First-principles data

According to DFT (LDA), a 2D sheet of CaTlSCl (two layers, parallel, Tl over Cl) has a computed band gap E_g of 0.98 eV.